Computed values

- HfGe3Si2N8 (C2/m, no. 12), As_N center (next to 1 Ge, 1 Hf and 2 Si), on 1 of 16 sublattice sites: r2SCAN meta-GGA (remark: doubtful: the result may have an error that comes from the set-up or the analysis) mean distance from the doped site to its 4 nearest neighbours 2.415 Å